First-principles data

According to hybrid DFT (HSE06), trigonal Cd2HgZn3Se6 (P3m1, #156) (lattice parameters set to Cd2HgZn3S6 values) has a calculated lowest direct bandgap of 1.567 eV.
At the hybrid DFT (HSE06) level, rhombohedral ordered ZnSe0.25Te0.75 (R3m, #160) shows a calculated lowest direct bandgap of 1.571 eV and a hole eff. mass (directional harmonic avg.) of 0.255 m_e.
At the DFT (PBEsol) level, cubic LiTiRhGe (F-43m, #216) shows a calculated lowest direct bandgap of 1.627 eV.
According to DFT (LDA), In4Se3S (Cm) has a calculated lowest direct bandgap of 0.344 eV.
According to r2SCANh, rhombohedral Ga7P3As3Sb (R3m, #160) has a calculated lowest direct bandgap of 0.736 eV.
According to sX-LDA, CdZn3Te4 (Pmm2) has a calculated lowest direct bandgap of 1.701 eV.
At the hybrid DFT (HSE06) level, trigonal Sr3Ti2GeO9 (P-3m1, #164) shows a calculated lowest direct bandgap of 4.148 eV.
According to hybrid DFT (HSE06), tetragonal In2BP3 (I-4m2, #119) ((001) biaxial strain, ε = -3.6%) has a calculated lowest direct bandgap of 0.956 eV.